Computed values

Compound & Symmetry & Method & Result \\
\hline
Al₃As₂P & Cmc2₁ & SevenNet-0 (machine-learned potential) & Voigt–Reuss–Hill shear modulus 35.32 GPa; polycrystalline Young's modulus (Hill) 91.95 GPa; Poisson's ratio from the Hill-averaged bulk and shear moduli 0.302; Vickers hardness predicted by an empirical model 5.334 GPa; isotropic aggregate V_P 6.230 km s⁻¹; polycrystalline shear wave velocity 3.321 km s⁻¹ \\
Ag₄AuPd & C2/m & PET-OMat-S (machine-learned potential) & Voigt–Reuss–Hill shear modulus 29.19 GPa; polycrystalline Young's modulus (Hill) 80.08 GPa; Poisson's ratio from the Hill-averaged bulk and shear moduli 0.372; isotropic aggregate V_P 3.489 km s⁻¹; polycrystalline shear wave velocity 1.576 km s⁻¹; Debye temperature Θ_D from the average sound velocity 204.6 K \\
BaSrGa6AlIn & Imm2 & PET-OMat-S (machine-learned potential) & Voigt–Reuss–Hill shear modulus 20.90 GPa; polycrystalline Young's modulus (Hill) 54.24 GPa; Γ-point frequency of the computational cell's topmost phonon branch 306.5 1/cm; enthalpy of mixing ΔH_mix from the P4mm end members BaSrGa₆Al₂ and BaSrGa₆In₂ -0.227 meV per atom; Poisson's ratio from the Hill-averaged bulk and shear moduli 0.298; isotropic aggregate V_P 3.634 km s⁻¹ \\
Al₂Cu₄InScSe₈ & Amm2 & PET-MAD-S 1.6 (machine-learned potential) & Voigt–Reuss–Hill shear modulus 20.04 GPa; polycrystalline Young's modulus (Hill) 54.42 GPa; Γ-point frequency of the computational cell's topmost phonon branch 366.8 1/cm; enthalpy of mixing ΔH_mix from the I4̄2m end members Cu₂ScAlSe₄ and Cu₂InAlSe₄ -0.325 meV per atom; Poisson's ratio from the Hill-averaged bulk and shear moduli 0.358; isotropic aggregate V_P 4.265 km s⁻¹ \\